DFT results

We ran DFT-LDA on the polar Pca2₁ phase of ZrO2 with 6.25 cat.% Nd and compensating vacancies on 1.56% of O sites ((111) film with ε_xx = ε_yy = +2% in the film plane, one Zr30Nd2O63 SQS supercell, all polar units switched together via the tetragonal phase) (remark: not checked against measurements; probably an upper bound; the tetragonal structure is distorted) and found that its polarization reversal barrier is 24.9 meV per formula unit.
We ran DFT-LDA on wurtzite GaN containing 16.7 at.% indium relative to total cations (+2% biaxially strained (0001) film, disorder represented by a single Ga40In8N48 SQS, concerted polarization flip through the flat-layered hexagonal structure) (remark: not checked against measurements) and found that its polarization reversal barrier is 458.4 meV per formula unit, its E_reversed − E_initial (dopants fixed in place) is 0.1 meV per formula unit and its spontaneous polarization P_s (half the switched charge along c) is 123.5 μC/cm².
We ran r2SCAN+rVV10 on wurtzite AlN containing 8.33 at.% yttrium relative to total cations ((0001) film, equibiaxial strain +1%, one SQS realization (Al44Y4N48), lowest unconstrained path found for polarization switching in 48 f.u.) (remark: not checked against measurements) and found that its polarization reversal barrier is 68.6 meV per formula unit.
We ran r2SCAN+rVV10 on the polar Pca2₁ phase of HfO2 with 12.5 cat.% Gd and compensating vacancies on 3.12% of O sites ((001) film, equibiaxial strain -2%, one SQS realization (Hf28Gd4O62), lowest unconstrained path found for polarization switching in 32 f.u.) (remark: not checked against measurements; the saddle is unconfirmed) and found that its polarization reversal barrier is 42.7 meV per formula unit.
When polar orthorhombic (Pca21) Hf0.5Zr0.5O2 with Sc on 12.5% of the cation sites and compensating vacancies on 3.12% of the O sites ((001) film at -2% biaxial strain, one quasi-random Hf14Zr14Sc4O62 cell, lowest unconstrained path found for polarization reversal in 32 formula units) is calculated with DFT (r2SCAN) (remark: not checked against measurements; the polar phase is strongly distorted), the polarization reversal barrier is 22.1 meV per formula unit.
When ZrO2 (polar orthorhombic, No. 29) doped with Y on 3.12% of cation sites and H on 1.56% of anion sites (all stresses relaxed to zero, one SQS model Zr31YO63H, homogeneous (not domain-wall) switching with polar and spacer layers swapped) is calculated with HSE06 on r2SCAN+rVV10 geometries (remark: not checked against measurements), the polarization reversal barrier is 43.0 meV per formula unit.
When wurtzite AlN with P on 8.33% of the anion sites (stress-free, Al48P4N44 cell, uniform polarization reversal through the layered hexagonal structure) is calculated with HSE06 on r2SCAN+rVV10 geometries (remark: not checked against measurements), the polarization reversal barrier is 357.3 meV per formula unit.
We ran DFT (PBEsol) on the polar Pca2₁ phase of ZrO2 with 3.12 cat.% Zn and compensating vacancies on 1.56% of O sites (biaxially strained (+2%) (111) film, single Zr31ZnO63 SQS, coherent polarization reversal by exchange of the polar and nonpolar spacer layers) (remark: not checked against measurements) and found that its polarization reversal barrier is 25.0 meV per formula unit, its E_reversed − E_initial (dopants fixed in place) is 11.8 meV per formula unit and its spontaneous polarization P_s (half the switched charge along c) is 43.9 μC/cm².
When wurtzite AlN with Y on 33.3% of the cation sites ((0001) film at -1% biaxial strain, one quasi-random Al32Y16N48 cell, uniform polarization reversal through the layered hexagonal structure) is calculated with HSE06 on r2SCAN+rVV10 geometries (remark: not checked against measurements), the polarization reversal barrier is 377.1 meV per formula unit.
We ran DFT-LDA on wurtzite GaN alloyed with Ca and Ti at 8.33% and 8.33% of the cation sites, respectively ((0001) film, equibiaxial strain +2%, one SQS realization (Ga40Ca4Ti4N48), lowest unconstrained path found for polarization switching in 48 f.u.) (remark: not checked against measurements) and found that its polarization reversal barrier is 83.2 meV per formula unit.
When wurtzite AlN alloyed with Sr and Zr at 8.33% and 8.33% of the cation sites, respectively (fully relaxed, one Al40Sr4Zr4N48 SQS, lowest unconstrained polarization switching pathway found for 48 f.u.) is calculated with r2SCAN+rVV10 (remark: not checked against measurements), the polarization reversal barrier is 74.2 meV per formula unit.
When the polar Pca2₁ phase of ZrO2 with 6.25 cat.% Ga and compensating vacancies on 1.56% of O sites (biaxially strained (+1%) (111) film, single Zr30Ga2O63 SQS, coherent polarization reversal by exchange of the polar and nonpolar spacer layers) is calculated with DFT (r2SCAN) (remark: not checked against measurements), the polarization reversal barrier is 26.4 meV per formula unit, the E_reversed − E_initial (dopants fixed in place) is 22.7 meV per formula unit and the spontaneous polarization P_s (half the switched charge along c) is 38.2 μC/cm².
When wurtzite ZnO containing 8.33 at.% beryllium relative to total cations ((0001) film, equibiaxial strain +1%, one SQS realization (Zn44Be4O48), lowest unconstrained path found for polarization switching in 48 f.u.) is calculated with DFT-LDA (remark: not checked against measurements), the polarization reversal barrier is 60.4 meV per formula unit.
We ran HSE06 on r2SCAN+rVV10 geometries on the polar Pca2₁ phase of ZrO2 with 6.25 cat.% In and compensating vacancies on 1.56% of O sites (film orientation (111), biaxial strain 0%, one Zr30In2O63 SQS, switching path: uniform, via Pbcm, oxygen through the cation planes) (remark: not checked against measurements) and found that its polarization reversal barrier is 176.6 meV per formula unit.
We ran r2SCAN+rVV10 on polar orthorhombic (Pca21) HfO2 with Al on 12.5% of the cation sites and Mo on 6.25% of the cation sites (fully relaxed, one Hf26Al4Mo2O64 SQS, uniform shift-across (SA) switching path through Pbcm, O passing through the cation planes) (remark: not checked against measurements) and found that its polarization reversal barrier is 174.2 meV per formula unit, its E_reversed − E_initial (dopants fixed in place) is 1.3 meV per formula unit and its spontaneous polarization P_s (half the switched charge along c) is 81.7 μC/cm².
We ran HSE06 on r2SCAN+rVV10 geometries on polar orthorhombic (Pca21) Hf0.25Zr0.75O2 with Sr on 3.12% of the cation sites and compensating vacancies on 1.56% of the O sites (stress-free, one quasi-random Zr24Hf7SrO63 cell, uniform polarization reversal with the polar and spacer layers swapping roles) (remark: not checked against measurements) and found that its polarization reversal barrier is 47.8 meV per formula unit.